PBE gives a (010)-oriented surface of TiPtSiGe (Pmc2$_1$) (13.1 Å thin film) a work function of 4.76 eV.
revPBE gives Fe6As2P (P-6) (remark: doubtful: it includes the strain energy of another functional's geometry) an energy of mixing from Fe2P and Fe2As in the P-62m structure of 4.048 meV/atom.